r2SCAN run on tetragonal ThFe2B2 (No. 139) finished: calculated band gap = 0.00 eV
r2SCAN+rVV10 run on hexagonal Cu2HfRuS5 (No. 194) finished: density = 5.23 g/cm³, energy above competing phases = 258 meV/atom, cohesive energy = 4.78 eV/atom, states at Fermi level = 0.48 per eV per atom